Crystal  Space group  Functional  Remark  Mixing energy relative to Mg2Sc3Ag and Cd2Sc3Ag in the P4/mmm structure [meV/atom]
MgCdSc3Ag  I4/mmm  rSCAN  doubtful: it includes the strain energy of another functional's geometry  -7.395